First-principles data

## orthorhombic IrSi (Pnma), V solute, chemical potentials bounded by the elemental phases or spontaneous vacancy formation, competing compounds not considered
RPBE on r2SCAN geometries results
remark: the same calculation in r2SCAN missed its lab check; this route is in doubt
equilibrium E_a for Ir-vacancy-assisted diffusion from the ground-state site, Ir-rich: 5.15 eV
equilibrium activation energy Q for diffusion via Ir vacancies in the Si-rich limit, measured from its lowest-energy site: 3.07 eV

## tetragonal IrO2 (P42/mnm), Na solute, chemical potentials bounded by the elemental phases or spontaneous vacancy formation, competing compounds not considered
DFT (r2SCAN) results
remark: this method missed its lab check; this route is in doubt
equilibrium E_a for Ir-vacancy-assisted diffusion from the ground-state site, Ir-rich: 7.85 eV
equilibrium activation energy Q for diffusion via Ir vacancies in the O-rich limit, measured from its lowest-energy site: 4.99 eV